With r²SCAN, we obtain for GeSnO4 in Pmmm (remark: without LO-TO splitting) a highest-frequency Γ mode without LO–TO splitting of 864 1/cm.
With HSE06, we obtain for alpha-ThSi2-type LaGe2 in No. 141 (remark: without LO-TO splitting) a highest-frequency Γ mode without LO–TO splitting of 218 1/cm.